DFT results

When an interstitial O2 molecule in amorphous In-Ga-Zn oxide (In:Ga:Zn = 1:3:6) (at a site beside a void where it rests at charge 0 as a triplet O2 molecule, with O bonded to no metal, and O bonded to no metal, Fermi level at the conduction band minimum, against O2 gas) is calculated with HSE06 (remark: a learned potential made the glass; not checked against measurements, and a related check on crystals missed; without dispersion; one site in one model), the defect formation energy E^f[X^q] for q = 0 is 1.33 eV and the defect formation energy E^f[X^q] for q = -1 is 0.23 eV.
When intact adsorbed AlHMe2 on amorphous SiO2 with 4.1 OH per nm² (coverage 0.69 per nm²) is calculated with r2SCAN on r2SCAN+rVV10 geometries (remark: one small patch, and a learned potential made the glass; the surface is metastable, as it has a lower form; at best metastable, as a reacted form is lower), the adsorbate-induced vacuum level shift relative to the adsorbate-free surface is 0.47 eV.
We ran r2SCAN on substitutional Cr on the Ga site at a pure-screw threading dislocation (b = c) in GaN (P6_3mc, No. 186) (screw dislocation, b = [0001], line parallel to b, lowest-energy core configuration found, 1 defect per 10.4 Å of dislocation length) (remark: an electronic state is unsure) and found that its nearest-neighbor distance of Cr at the dislocation core, charge state +1 is 1.77 Å, its Löwdin Q(Cr), core site, charge state +1 is 0.98 e, its Hirshfeld magnetic moment of Cr at the dislocation core in charge state +1 is 1.95 Bohr magnetons, its distance r from the core center, most stable site, charge state +1 is 1.7 Å and its excess Voronoi volume, in the undecorated dislocation core, of the lowest-energy site for defect charge +1 is 7.6 %.
We ran ωB97M(2)//PBE0-D3(BJ) on the gas-phase reaction BBr3 + H2S → BBr2(SH) + HBr (remark: not checked against measurements; the barrier from the reactants' complex may be much higher) and found that its apparent enthalpy barrier of the single step at 298 K, relative to infinitely separated reactants is 76.4 kJ/mol.
We ran scalar-relativistic ωB97M-V on the C–Na pair (neutral atoms, isolated) (lowest state found, referenced to the free atoms) (remark: not checked against measurements) and found that its interatomic potential at 0.07 Å is 8667.8 eV, its interatomic potential at 0.1 Å is 5173.3 eV, its interatomic potential at 0.125 Å is 3633.6 eV, its interatomic potential at 0.15 Å is 2671.5 eV, its interatomic potential at 0.2 Å is 1600.0 eV and its interatomic potential at 0.25 Å is 1063.1 eV.
When an O atom (neighbours Ga at 1.86 Å (which has 4 O), In at 2.06 Å (5 O), In at 2.20 Å (5 O)) in a-InGaZnO4 (cooling rate 3 K/ps) (defect-free, quenched sample 2, rearranged to a lower-energy structure, broadened by 1 eV, energy axis aligned to the experimental ZnO peak) is calculated with r2SCAN with half a core hole (remark: such values missed their lab check; a learned potential made the glass), the E_onset (O K-edge, σ = 0.25 Mb) is 531.65 eV, the center of gravity of the O K-edge absorption from 528 to 548 eV is 538.67 eV, the position of the 1st of 3 absorption peaks at the O K edge is 533.1 eV, the O K-edge XAS peak position (peak 2 of 3) is 536.7 eV and the oxygen K-edge NEXAFS peak position (3rd peak out of 3) is 546.9 eV.
We ran HSE06 on an O vacancy near the SiO2/4H-SiC(1-100) interface (a-SiO2 side, 4.6 Å from interface 2, site with 2 Si nearest neighbors) (remark: one site in one model; one charge is only metastable; this method missed its lab check) and found that its defect level (0/-1) above EV of 4H-SiC is 3.41 eV, its 0/-1 charge-transition level with respect to the 4H-SiC CBM, positive below it is -0.28 eV, its (0/-1) charge transition level above the a-SiO2 VBM is 5.79 eV, its (0/-1) charge transition level below the CBM of amorphous SiO2 is 1.68 eV, its defect level (-1/-2) above EV of 4H-SiC is 3.84 eV and its -1/-2 charge-transition level with respect to the 4H-SiC CBM, positive below it is -0.70 eV.
When an O atom (bonded to 1 In and 2 Ga at 1.89 to 2.05 Å) in amorphous In-Ga-Zn-O (In:Ga:Zn = 2:1:1) (sample 4, generated by quenching, no defect introduced) is calculated with LAK on r2SCAN geometries (remark: such values missed their lab check; a learned potential made the glass), the electric quadrupole coupling constant C_Q of the O-17 nucleus is 3.64 MHz.
When Sr-doped polar orthorhombic HfO2 (Pca2₁) with Sr on 6.25% of cation sites and charge-compensating vacancies on 3.12% of O sites (single-domain (111) epitaxial film at +2% in-plane biaxial strain, single Hf30Sr2O62 SQS, 1 ∥ long axis, 3 ∥ polarization defined relative to the fluorite phase) is calculated with r2SCAN (remark: not checked against measurements; the polar phase is strongly distorted), the C11 is 257 GPa, the C22 is 352 GPa, the C33 is 365 GPa, the C23 is 101 GPa, the C13 is 68 GPa and the C12 is 84 GPa.
We ran r2SCAN+rVV10 on the short-circuited Mo(110)/Pca2_1-Hf0.5Zr0.5O2(001)/Mo(110) heterostructure (8 cation planes thick, ordered alloy, bcc Mo strained to fit the film, abrupt single-domain model, polarization counted from cubic fluorite, with La in place of all the outermost cations and 1/2 O removed for each outermost cation at its top interface, polarized toward the top interface, at the interface that the polarization points toward) (remark: not checked against measurements; the film reconstructed here) and found that its interfacial O–Mo contact density (O in the film, Mo in the electrode) is 7.6 per nm², its minimum distance between O in the film and Mo in the electrode is 2.08 Å, its mean contact distance between the film's oxygen and the electrode's molybdenum atoms is 2.24 Å, its interfacial La–Mo contact density (La in the film, Mo in the electrode) is 34.1 per nm², its minimum distance between La in the film and Mo in the electrode is 3.04 Å and its mean contact distance between the film's lanthanum and the electrode's molybdenum atoms is 3.62 Å.
When the reaction SeH(SH)(g) → Se(SH)(g) + H(g) is calculated with r2SCAN-D4//ωB97X-D3(BJ) (remark: not checked against measurements), the BDE at 0 K is 2.73 eV.
When the aqueous cleavage of the Ti-N bond of Ti(NH2)3-NHTi(NH2)3 (a cluster model of a nitrogen-rich nitride of Ti) by H3PO4 (3 further explicit waters, etchant at 1 mol/L, a path on which the metal first binds the new group) is calculated with ωB97M-V/C-PCM//B3LYP-D4 (remark: this method missed its lab check; includes the metal's uptake of water; the metal may hold too few waters; forms with a further bridge, which can be much lower, were left out), the Gibbs energy change ΔG for forming the prereaction complex from the separated reactants at 25 °C is -345.4 kJ/mol, the Gibbs free energy of the intermediate (bond intact, new non-water ligand on the metal) relative to the separated reactants at 25 °C is -427.9 kJ/mol and the Gibbs free energy change from the separated reactants to the product complex at 25 °C is -503.8 kJ/mol.